* Mg3Ti4GeO12 (R-3): r2SCAN meta-GGA net moment 0.00 μB/atom
* B2AsP (Pna21), (120)-oriented surface: r2SCAN+rVV10 ionization energy 5.05 eV
* PdZrO4 (P2/c): r2SCAN meta-GGA energy of formation -2.00 eV/atom
* ZrAu2 (I4/mmm), (110)-oriented surface: r2SCAN meta-GGA work function 4.39 eV
* Hg2ZnO3 (Cmc21): r2SCAN meta-GGA shear modulus 9 GPa, Young's modulus 26 GPa
* LiBiMgO4 (P4122), (100)-oriented surface: r2SCAN+rVV10 surface energy 1.22 J/m2
* La2Sc3O7 (C2/m), (20-3)-oriented surface: r2SCAN meta-GGA surface energy 1.22 J/m2
* half-Heusler TiCoSb, (110)-oriented surface, no spin: r2SCAN meta-GGA ionization energy 4.42 eV
* anorpiment (As2S3): r2SCAN+rVV10 electrons' least distance to the next band, among the states near their edge 0.17 eV, electron mass in the lightest direction 0.50 mₑ, electron mass in the heaviest direction 2.44 mₑ, distance from the electrons' edge to the other spin's 0.00 eV, electrons' distance to the next band at their edge 0.36 eV, holes' least distance to the next band, among the states near their edge 0.26 eV
* NaBa2Sr2SiS4 (P2): r2SCAN meta-GGA energy of formation -1.92 eV/atom
* MgAl2GeO6 (R-3): r2SCAN meta-GGA volume 9.1 Å³/atom
* Pb2Sc5Zr2N6 (P63/mmc): r2SCAN+rVV10 shear modulus 96 GPa, Young's modulus 232 GPa
* Bi3Ga5O12 (Ia-3d): r2SCAN+rVV10 shear modulus 73 GPa, Young's modulus 191 GPa
* ordered Ba0.5Sr0.5Zr0.5Ti0.5N2 (P4mm): HSE06 hybrid DFT calculated least direct gap 2.05 eV, calculated band gap with spin-orbit coupling 2.01 eV
* Nd3Cu2Hf(PO4)(SO4)3(TeO3)4 (P1): r2SCAN+U (remark: 4f moments left out) net moment 0.00 μB/atom
* Bi2Se2S (Pnma): HSE06 hybrid DFT calculated band gap 1.59 eV
* SrNiTeO6 (P312): r2SCAN meta-GGA electronic permittivity by r2SCAN 4.75
* Ga3Al4SbAs6 (Imm2), H_i defect: the study of a defect in HSE06 (with r2SCAN's lattice and size correction) defect's donor level by HSE06, below the conduction-band bottom 1.05 eV, defect's acceptor level by HSE06, above the valence-band top 0.35 eV, defect's deepest level by HSE06, from the nearer band edge 0.35 eV, formation energy of interstitial H⁺ at the valence-band top, from H2 gas, by HSE06 1.68 eV
* CoCu7Al6 (R-3m): r2SCAN meta-GGA shear modulus 55 GPa, Young's modulus 146 GPa
* BiGaWO6 (P31c): r2SCAN meta-GGA electronic permittivity by r2SCAN 5.27
* Hf5Sb4 (P63/mcm), (11-20)-oriented surface: r2SCAN meta-GGA work function 3.70 eV
* Rb2Ba4Nb11O22 (I4/mmm): r2SCAN meta-GGA mean surface energy of the equilibrium shape 0.38 J/m², share of the equilibrium shape on its main form of face 78 %, flatness of the equilibrium shape 7.29, elongation of the equilibrium shape 1, sphericity of the equilibrium shape 0.51, formation energy of a 5 nm particle -2.700 eV per atom
* Co2TiGa (Fm-3m): r2SCAN meta-GGA largest atomic moment 1.18 μB, magnetisation 0.00 T, size of the spin polarisation at Fermi level 0.00 %, lead of parallel spins over the best other order -43 meV per magnetic atom; vs lab value: saturation moment per atom = 0.188 μB (at 4.2 or 5 K)
* cubic N2O4 (Im-3): r2SCAN+rVV10 energy of formation -0.23 eV/atom